Ge4STeSe2 (Pm) was studied in r2SCAN+rVV10 (remark: doubtful: the cell and its end members may not have kept one structure), where its energy of mixing from Ge4SSe3 and Ge4STe3 in the Pm structure equals 10.44 meV/atom.